First-principles data

gamma-Zn3(PO4)2 in P21/c, temperature: 200
functional: r2SCAN meta-GGA
c-axis phonon thermal conductivity κph at T = 200 K (Boltzmann transport equation, r²SCAN meta-GGA): 2.29 W/mK